Simulation summary

According to DFT-PBE, TiHf₃ [#44] has a mean distance from Ti to its 12 nearest neighbours of 3.104 Å.